First-principles data

## monoclinic ordered CsRhSe$_{1.5}$S$_{0.5}$ (Cm)
hybrid DFT (HSE06) results
density ρ: 6.281 g/cm3
⟨d$_{NN}$⟩: 2.713 Å
lattice parameter along the a axis: 15.40 Å
b-axis length: 3.850 Å
c lattice constant: 6.670 Å
lattice parameter β (conventional cell): 98.15 deg

## orthorhombic Ga$_{13}$Mg$_3$ (Amm2), neutral gallium monovacancy (site 1 of 7), magnesium-rich, 32 atoms/cell
DFT (PBEsol) results
remark: doubtful
energy of formation: 0.24 eV